| Compound | System | Functional | Result |
|---|---|---|---|
| product complex of the gas-phase ligand exchange Rh(CH2CHCH2)(CO)2 + SiH3N(CH3)2 → Rh(N(CH3)2)(CO)2 + SiH3CH2CHCH2 | spin-zero state | ωB97X-D3(BJ) | molar entropy at 298 K and 1 bar referenced to the isolated reactants -200.5 J/(mol K); net Hirshfeld charge on the first reactant moiety 0.26 e |
| the reactant complex of the gas-phase insertion AlCl3 + SiCl2 → Al(SiCl3)Cl2 | singlet | ωB97X-D3(BJ) | molar entropy at 298 K and 1 bar referenced to the isolated reactants -162.3 J/(mol K); length of the extra aluminum-chlorine bond connecting the two reaction partners 2.23 angstrom; Mayer bond order of the additional Al–Cl bond between the two reactants 0.74; net Hirshfeld charge on the first reactant moiety -0.08 e |
| post-reaction complex of the ligand exchange SnCl<sub>4</sub> + Zn(C<sub>2</sub>H<sub>5</sub>)<sub>2</sub> → Sn(C<sub>2</sub>H<sub>5</sub>)Cl<sub>3</sub> + Zn(C<sub>2</sub>H<sub>5</sub>)Cl in the gas phase | spin-zero state | ωB97X-D3(BJ) | molar entropy at 298 K and 1 bar referenced to the isolated reactants -161.7 J/(mol K); chlorine–zinc interatomic distance (shorter additional reactant–reactant bond) 2.81 angstrom; Mayer BO (Cl-Zn, shorter additional reactant–reactant bond) 0.16; Cl–Zn bond length for the longer additional bond between the two reactants 2.83 angstrom; Cl–Zn Mayer bond order (longer extra bond linking the reactants) 0.15; net Hirshfeld charge on the first reactant moiety -0.25 e |
| reactant complex of the gas-phase abstraction Rh(EtCp)(chd) + H → Rh(cyclo[C(CH2CH2)CHCHCHCH])(chd) + H2 | doublet; chd: 1,3-cyclohexadiene | ωB97X-D3(BJ) | molar entropy at 298 K and 1 bar referenced to the isolated reactants -90.2 J/(mol K); length of the extra rhodium-hydrogen bond connecting the two reaction partners 1.56 angstrom; Mayer bond order of the additional Rh–H bond between the two reactants 0.88; net Hirshfeld charge on the first reactant moiety 0.10 e; summed atomic spin populations Σρ_spin of the reactant 1 fragment 0.98 |
| the reactant complex of the gas-phase ligand exchange NbF5 + SiH3N(CH3)2 → Nb(N(CH3)2)F4 + SiH3F | singlet | ωB97X-D3(BJ) | molar entropy at 298 K and 1 bar referenced to the isolated reactants -188.1 J/(mol K); net Hirshfeld charge on the first reactant moiety -0.19 e |
| post-reaction complex of the ligand exchange MoOCl<sub>4</sub> + Al(CH<sub>3</sub>)<sub>3</sub> → MoO(CH<sub>3</sub>)Cl<sub>3</sub> + Al(CH<sub>3</sub>)<sub>2</sub>Cl in the gas phase | spin-zero state | ωB97X-D3(BJ) | molar entropy at 298 K and 1 bar referenced to the isolated reactants -177.6 J/(mol K); length of the extra chlorine-aluminum bond connecting the two reaction partners 2.32 angstrom; Mayer bond order of the additional Cl–Al bond between the two reactants 0.56; net Hirshfeld charge on the first reactant moiety 0.02 e |
| the reactant complex of the gas-phase reaction C6H5NH2 + Si(OH)(OSiH3)3 → H2O + Si(OSiH3)3(NHC6H5) | singlet; second reactant: a molecular model of a lone silanol; surface modeled: silica | ωB97X-D3(BJ) | molar entropy at 298 K and 1 bar referenced to the isolated reactants -194.2 J/(mol K); net Hirshfeld charge on the first reactant moiety 0.10 e |
| the reactant complex of the gas-phase protolysis Rh(acac)(cod) + CH3OH → Rh(CH3O)(cod) + Hacac | singlet; Hacac: acetylacetone (enol), acac: acetylacetonate, cod: 1,5-cyclooctadiene | ωB97X-D3(BJ) | molar entropy at 298 K and 1 bar referenced to the isolated reactants -146.6 J/(mol K); net Hirshfeld charge on the first reactant moiety 0.07 e |
| the reactant complex of the gas-phase abstraction Si(CH3)3(N(CH3)2) + OH → Si(CH2)(CH3)2(N(CH3)2) + H2O | doublet | ωB97X-D3(BJ) | molar entropy at 298 K and 1 bar referenced to the isolated reactants -127.6 J/(mol K); length of the extra nitrogen-oxygen bond connecting the two reaction partners 2.21 angstrom; Mayer bond order of the additional N–O bond between the two reactants 0.33; net Hirshfeld charge on the first reactant moiety 0.16 e; summed atomic spin populations Σρ_spin of the reactant 1 fragment 0.31 |
| reactant complex (RC) of MoOCl<sub>4</sub>(g) + cyclo[OSiH<sub>2</sub>OSiH<sub>2</sub>](g) → MoO(OSiH<sub>2</sub>OSiH<sub>2</sub>Cl)Cl<sub>3</sub>(g) | singlet; second reactant: a molecular model of a siloxane ring of two Si; surface modeled: silica | ωB97X-D3(BJ) | molar entropy at 298 K and 1 bar referenced to the isolated reactants -157.6 J/(mol K); net Hirshfeld charge on the first reactant moiety -0.03 e |
| the product complex of the gas-phase ligand exchange AlF3 + TiCl4 → AlClF2 + TiCl3F | singlet | ωB97X-D3(BJ) | molar entropy at 298 K and 1 bar referenced to the isolated reactants -145.0 J/(mol K); length of the extra fluorine-titanium bond connecting the two reaction partners 2.08 angstrom; Mayer bond order of the additional F–Ti bond between the two reactants 0.35; net Hirshfeld charge on the first reactant moiety -0.05 e |
| an intermediate of the gas-phase oxidative addition Ru(dmbd)(CO)2 + H2 → RuH2(dmbd)(CO)2 | singlet, with both the old and the new bonds; dmbd: 2,3-dimethylbutadiene | ωB97X-D3(BJ) | molar entropy at 298 K and 1 bar referenced to the isolated reactants -126.7 J/(mol K); net Hirshfeld charge on the first reactant moiety -0.02 e |
| prereaction complex for the ligand exchange Ir(CH2CHCH2)(CO)3(g) + AlCl3(g) → IrCl(CO)3(g) + Al(CH2CHCH2)Cl2(g) | singlet | ωB97X-D3(BJ) | molar entropy at 298 K and 1 bar referenced to the isolated reactants -186.3 J/(mol K); length of the extra iridium-aluminum bond connecting the two reaction partners 2.62 angstrom; Mayer bond order of the additional Ir–Al bond between the two reactants 0.36; net Hirshfeld charge on the first reactant moiety 0.48 e |
| post-reaction complex of the ligand exchange MoCl<sub>5</sub> + AlH<sub>3</sub> → MoHCl<sub>4</sub> + AlH<sub>2</sub>Cl in the gas phase | calculated as a doublet | ωB97X-D3(BJ) (ωB97X-V for some structures) | molar entropy at 298 K and 1 bar referenced to the isolated reactants -141.6 J/(mol K) |
| product complex of the gas-phase ligand exchange Cu(dmap)2 + Si2H6 → CuH(dmap) + CH3N(CH3)CH2CH(CH3)OSiH2SiH3 | doublet; dmap: 1-dimethylamino-2-propoxide | ωB97X-D3(BJ) | molar entropy at 298 K and 1 bar referenced to the isolated reactants -176.0 J/(mol K); length of the extra oxygen-silicon bond connecting the two reaction partners 1.98 angstrom; Mayer bond order of the additional O–Si bond between the two reactants 0.48; net Hirshfeld charge on the first reactant moiety 0.39 e; summed atomic spin populations Σρ_spin of the reactant 1 fragment 0.86 |
| post-reaction complex of the ligand exchange TaF<sub>5</sub> + Al(CH<sub>3</sub>)<sub>3</sub> → Ta(CH<sub>3</sub>)F<sub>4</sub> + Al(CH<sub>3</sub>)<sub>2</sub>F in the gas phase | spin-zero state | ωB97X-D3(BJ) | molar entropy at 298 K and 1 bar referenced to the isolated reactants -165.7 J/(mol K); length of the extra fluorine-aluminum bond connecting the two reaction partners 1.85 angstrom; Mayer bond order of the additional F–Al bond between the two reactants 0.53; net Hirshfeld charge on the first reactant moiety -0.03 e |